Simulation summary

Calculations on C1 Si1 (R3m) with DFT (PBEsol) yield a calculated VBM–CBM gap of 0.30 eV. Experiment gives C1 Si1 (4H, P63mc) a band gap of 3.26 eV (300 K).

Calculations on the zincblende SnC(110) surface (slab thickness 3.6 Å, H-passivated) with PBE0@PBE yield a calculated VBM–CBM gap of 4.57 eV.

Calculations on the In1 O4 Sc1 Zn1(11-20) surface (R3m) (8.5 Å thick film) with DFT (PBEsol) yield a calculated VBM–CBM gap of 1.87 eV.

Calculations on C1 O1 Zr2 (P4/mmm) with DFT (PBE) yield a calculated VBM–CBM gap of 0.00 eV.

Calculations on the (11-20) surface of SrCeO3 (P3m1) (3.9 Å film) with HSE06 hybrid DFT yield a calculated VBM–CBM gap of 3.77 eV.

Calculations on a 2D form of Cl1 Re3 S4 (P-1) (1L) with DFT (PBE) yield a calculated VBM–CBM gap of 1.57 eV.

Calculations on a 2D form of Hf2 S6 Sn1 (C2/m) (2L) with HSE06@PBE yield a calculated VBM–CBM gap of 1.93 eV.

With DFT (PBEsol), we obtain for the Br1 Cu1 H1 Li1(11-20) surface (R3m) (3.8 Å thick film) a calculated VBM–CBM gap of 2.86 eV.

With PBE+D3, we obtain for BiBr3 (P-31m) a calculated VBM–CBM gap of 2.61 eV.

Calculations on the Ag1 As1 Bi1 I1(11-20) surface (R3m) (8.3 Å thick film) with HSE06+D3(BJ) (remark: doubtful: the cells may differ in a second way, such as a distortion that only some of them made, so their differences needn't come from the stated change) yield a calculated VBM–CBM gap of 1.07 eV.

Calculations on a thin (110)-oriented layer of N3 Sc2 Y1 (approximately 9 Å thick, {100} in cubic notation) with r2SCAN0 yield a calculated VBM–CBM gap of 1.96 eV.

Calculations on the (110) surface of B2 FeCo (Pm-3m) (16.1 Å film) with DFT (PBE) yield a calculated VBM–CBM gap of 0.00 eV. Experimentally, bulk FeCo (phase not stated) has a band gap of 0 eV (metallic, no gap).